{"formula": "gaseous InMe(O2CH)", "case": "name: (formato)(methyl)indium", "xc": "ωB97M-V without VV10//ωB97X-D3(BJ)", "remark": "not checked against measurements", "static electronic polarizability (αxx + αyy + αzz)/3 [Å³]": 11.0}
{"formula": "gaseous AlMe2(OH)", "xc": "PBE0-D3(BJ)", "permanent dipole moment [D]": 1.30, "HOMO level [eV]": -7.65, "computed E_gap (HOMO-LUMO) [eV]": 7.13, "E_ZPE [kJ mol⁻¹]": 221.9, "molar entropy under standard conditions of pressure, 298 K [J/(mol K)]": 351, "harmonic ν̃ of the most intense IR band [1/cm]": 736}
{"formula": "indium gallium zinc oxide InGaZnO4", "sg": "P2/m", "case": "gallium on the zinc site adjacent to an oxygen monovacancy (Ga_Zn–V_O), with its cations ordered, on the O site with 3 In + 1 Zn neighbours at a mean 2.12 Å, net spin 0 μB at charge +3 and 1 μB at charge +2", "xc": "DD-r2SCAN", "remark": "one charge is never the lowest (negative U); the pair isn't bound at some charges; from an extrapolated curve; such values missed their lab check", "ΔE_rel at q = +2, initial geometry q = +3 [eV]": 0.84, "Huang–Rhys S of the final charge state +2 after a vertical transition at the geometry of charge state +3": 31}
{"formula": "pyridine adsorbed on α-cristobalite SiO2(101) with 2.4 OSiMe3 and 2.4 OH per nm²", "case": "coverage 0.61 per nm², intact", "xc": "RPA+rSE@PBEsol//r2SCAN+rVV10", "remark": "not checked against measurements; one of several forms of this termination", "energy of adsorption, negative when adsorption is favorable [eV]": -0.74}
{"formula": "decomposition of surface-bound PF2 to surface-bound PF and fluorine adatom on Co(0001)", "xc": "optB88-vdW//rev-vdW-DF2", "remark": "not checked against measurements", "reaction energy for separately adsorbed reactants and products [eV]": -0.10}
{"formula": "InGaZnO4 (R3m) with F on 2.78% of the O sites (1.4×10²¹ cm⁻³)", "case": "crystal with Ga and Zn in separate layers, periodic array of neutral dopants, site beside 1 Ga and 3 Zn, at the undoped r2SCAN lattice, site symmetry m, no spin-orbit coupling", "xc": "HSE06 on r2SCAN geometries", "remark": "not checked against measurements", "computed undoped host band gap [eV]": 2.995}
{"formula": "uncovered (0001) face of ruthenium", "case": "surface Ru atom (bonded to H and 9 Ru; level with the adsorbate-free surface's top heavy atom; one of 2 alike) beside reacted SiHMe3 (split into C3H9Si (on Ru) and H (on Ru)), coverage 0.99 per nm²", "xc": "r2SCAN+rVV10", "remark": "other products may be lower", "Ru–H bond length [Å]": 1.90, "shortest Ru–Ru bond length [Å]": 2.58, "max. Ru-Ru bond distance [Å]": 2.72}
{"formula": "HfO2", "sg": "Pca21", "case": "Cu migration by the interstitial mechanism, path: the lowest for long-range travel along one line, charge +2", "xc": "DFT-r2SCAN", "remark": "the supercell may bias an open shell's anisotropy; not checked against measurements", "strain derivative of the migration barrier for biaxial strain in the (001) plane (tensile positive) [meV/%]": -36, "strain derivative of the migration barrier for uniaxial stress along [100] (tensile strain positive) [meV/%]": -18}
{"formula": "tantalum silicide Ta2Si", "sg": "I4/mcm", "case": "(111) top surface, current in that plane and perpendicular to [10-1], single crystal with fully diffuse surfaces", "xc": "r2SCAN + a Boltzmann size-effect model", "remark": "not checked against measurements; its bulk resistivity comes from a calculation that missed its lab check", "electrical resistivity at T = 295 K for a square cross-section interconnect line with 5 nm width [micro-ohm cm]": 75.7, "electrical resistivity at T = 295 K for a square cross-section interconnect line with 10 nm width [micro-ohm cm]": 57.5, "electrical resistivity at T = 295 K for a square cross-section interconnect line with 20 nm width [micro-ohm cm]": 48.5}
{"formula": "amorphous mixed oxide of indium, gallium and zinc in the atomic proportions 5:1:6", "case": "Ga atom (neighbours O at 1.85, 1.94, 2.05 and 2.10 Å; H at 1.59 Å; nearest metal Zn at 3.14 Å; 1.59 Å from the defect) at interstitial H (charge -1; as H on metal; nearest metals Ga at 1.6 Å, Ga at 2.4 Å, Zn at 2.4 Å, Zn at 2.9 Å and In at 3.2 Å)", "xc": "DFT-r2SCAN", "remark": "such values missed their lab check; a learned potential made the glass; usually not the lowest form at this charge", "C_Q (e²qQ/h) of ⁷¹Ga [MHz]": -30.7, "electric field gradient asymmetry parameter": 0.11}
{"formula": "unmodified (-111) face of monoclinic-phase ZrO2", "case": "reaction Zr* + SiF4(g) → [1 Si in Zr's place]* + ZrF4(g) at a top Zr atom (originally bonded to 6 O), 1.33 nm² cell", "xc": "RPBE//r2SCAN+rVV10", "remark": "not checked against measurements", "reaction energy of the conversion [eV]": 1.26}
{"formula": "bare Cu(100)", "case": "ordered monolayer of the sulfonic acid C12H26O3S (R-SO3H → RSO3* + ½ H2, R = dodecyl), 4.51 molecules per nm², 2 per cell", "xc": "BEEF-vdW on rev-vdW-DF2 geometries", "remark": "this kind of calculation missed its lab check; such changes were mostly too negative", "coating-induced work function change [eV]": -0.97}
{"formula": "amorphous mixed oxide of indium, gallium and zinc in the atomic proportions 2:1:1", "case": "O atom (neighbours In at 2.03 Å (which has 5 O), In at 2.10 Å (6 O), In at 2.12 Å (6 O)), defect-free, quenched sample 6", "xc": "DFT-r2SCAN", "remark": "not checked against measurements; a learned potential made the glass", "initial-state O 1s binding energy relative to the average for oxygen in the defect-free film [eV]": -0.52}
{"formula": "wurtzite GaN with 6.25% Mg and 2.08% Mo on the cation sublattice", "case": "stress-free, one quasi-random Ga44Mg3MoN48 cell", "xc": "DFT (LDA)", "remark": "not checked against measurements", "kt² [%]": 2.1}
{"formula": "an O vacancy with added NH near the interface of amorphous Al2O3 on amorphous InGaZnO4", "case": "6.4 Å into the amorphous InGaZnO4 from interface 1", "xc": "DFT-r2SCAN", "remark": "one site in one model; the defect moves or rebonds away from this site; a lower structure may be missing; the passivant doesn't stay bonded at the defect; includes a wider rearrangement of the stack; not checked against measurements", "Eb vs. free NH radical (EF = E_VBM of a-InGaZnO4, positive if bound) [eV]": 3.01, "binding energy with respect to the gas-phase NH radical (positive when bound) for a Fermi level in the middle of the amorphous InGaZnO4 band gap [eV]": 1.50}
{"formula": "4H-SiC", "case": "germanium replacing silicon adjacent to hydrogen at an interstitial site (Ge_Si–H_i), 4H polytype, charge 0, spin 1/2, on the quasi-cubic site of Si, about Cs symmetry", "xc": "DD-PBE0 on HSE06 geometries", "remark": "this charge is never the stable one", "total carbon spin population [electrons]": 0.36, "total germanium spin population [electrons]": 0.00, "total hydrogen spin population [electrons]": 0.47, "total silicon spin population [electrons]": 0.17}
{"formula": "an isolated pair of neutral Ti and Xe atoms", "case": "lowest electronic state found, relative to the separate atoms", "xc": "scalar-relativistic r2SCAN", "remark": "not checked against measurements; r2SCAN's free Ti atom has a configuration that isn't the lowest in CCSD(T)", "E_int at R = 2.8 Å [eV]": 0.121, "E_int at R = 3 Å [eV]": 0.012}
{"formula": "Mo(CO)6 on bare CoSi2(111) terminated by a Si-Co-Si trilayer", "case": "coverage 0.91 per nm², intact", "xc": "vdW-DF2", "remark": "not checked against measurements; at best metastable, as a reacted form is lower in r2SCAN+rVV10", "energy of adsorption, negative when adsorption is favorable [eV]": 0.72}
{"formula": "interstitial H near the interface of amorphous Al2O3 on amorphous In3GaZn2O8", "case": "0.5 Å into the amorphous Al2O3 from interface 2, bonded to 1 O at charge +1, bonded to 1 In + 1 Zn at charge -1, Fermi level at the VBM of amorphous In3GaZn2O8, against H2 molecules", "xc": "DFT-HSE06", "remark": "one site in one model; not checked against measurements", "E_f (q = 0) [eV]": 2.76, "E_f (q = -1) [eV]": 3.89}
{"formula": "RuCl4 + CH3OH → Ru(CH3O)Cl3 + HCl (gas-phase protonolysis)", "xc": "CCSD(T)//ωB97X-D3(BJ)", "remark": "the same calculation in ωB97M-V missed its lab check on transition metals' reaction enthalpies; a ground state's spin is unsure", "enthalpy change from reactants to products at 298 K [kJ mol⁻¹]": 15.5}
{"formula": "Al-terminated θ-CuAl2(001) with one Cu atom 3.5 Å below the surface replaced by Ru", "xc": "r2SCAN+rVV10 on rescaled rev-vdW-DF2 geometries", "remark": "the same calculation in rev-vdW-DF2 missed its lab check on pure metals", "energy to replace one copper atom with ruthenium using the elemental solids as reservoirs [eV]": -0.97}
{"formula": "the gas-phase ion-pair formation e⁻ + Si(SiH3)2 → Si(SiH3)⁺ + SiH3⁻ + e⁻", "xc": "r2SCAN-D4//ωB97X-D3(BJ)", "remark": "not checked against measurements", "Eth (thermochemical, 0 K) [eV]": 9.15}
{"formula": "amorphous Al2O3 with 7.2 OH/nm²", "case": "reaction [CH3O3S]* + MoO2Cl2 → Cl* + [CH3O3S]MoO2Cl at a full inhibitor layer of methanesulfonic acid (bound by MeSO3H + OH* → CH3SO3* + H2O; 3.6 per nm²), less one molecule per cell,, 1.11 nm² cell, gas at 10 Pa", "xc": "transition-state theory on optB88-vdW//r2SCAN+rVV10", "remark": "not checked against measurements; one patch of a glass that a learned potential made; the slab has a lower form; with estimated vibrations", "log10 k_fwd (k_fwd in s⁻¹, adsorbed reactant) at 400 °C": 0.1}
{"formula": "NH3 binding to [Pd(NH3)3(H2O)]²⁺ in water (giving [Pd(NH3)4]²⁺ + H2O)", "xc": "PBE0-D3(BJ)/SMD//B3LYP-D4 with 12 explicit outer waters", "remark": "the same calculation in ωB97M-V/SMD missed its lab check; the method's mean absolute error on like measurements is 2.2 log units; a structure keeps a stray imaginary mode", "base-10 logarithm of the binding constant K at 25 °C": 6.2}